Calculated properties

* PbO, sheet, +2% uniaxial strain along a shortest lattice vector: HSE calculated smallest direct gap 3.535 eV
* CoNi3Si4 [#26]: r²SCAN density of states within about 0.4 eV of the Fermi level 0.285 states/eV per atom
* TaWSe8 [#89]: GGA-PBE density 7.181 g/cm³, mean distance to the nearest neighbour 2.641 Å, lattice constant a 6.009 Å, lattice constant c 6.383 Å, mean distance from the Se site to its 5 nearest neighbours 2.797 Å
* CsPbI3 [#221]: GGA-PBEsol hole mass (harmonic mean over directions) 0.113 m_e, shear modulus (Hill average) 7.45 GPa, Young's modulus (Hill average) 19.54 GPa, elastic constant C11 42.61 GPa, elastic constant C12 4.60 GPa
* Sb2SeTe2, sheet: GGA-PBEsol lattice constant a 4.156 Å, mean distance to the nearest neighbour 2.936 Å, height between the outermost atoms 7.222 Å, shortest distance from Te to its first shell of neighbours 2.971 Å, longest distance from Te to its first shell of neighbours 3.130 Å
* AgBiNCl [#160]: LDA energy of formation -0.05 eV/atom
* YSc2In2N5 [#65]: SevenNet-l3i5 (machine-learned potential) energy of formation -0.96 eV/atom
* CoPtCu2 [#10], lattice fixed to that of CoPtNi2: WC net moment 0.42 μB/atom
* Cd2AsBr, sheet: PET-OMat-S (machine-learned potential) lowest optical phonon at the zone centre (negative if imaginary) 33.14 cm⁻¹
* Zn2SSe [Pmn21]: GGA-PBE volume 21.8 Å³/atom
* Ca4Cr6O13 [I-43m]: PBE+U lattice constant a 9.183 Å
* Sr2CuTeO6 [#87]: SevenNet-0 (machine-learned potential) energy of formation -1.84 eV/atom